DFT results

When MgMoZr2 (space group P4/mmm, tetragonal) is calculated with r²SCAN+SOC, the formation energy is -0.02 eV/atom.

We ran SOGGA11 on neutral antisite Cu on the Ag sublattice (CuAg) (site 2 of 3) in Ag6Cu (space group I4/mmm, tetragonal) (35-site supercell) and found that its density of states within about 0.4 eV of the Fermi level is 0.278 states/eV per atom.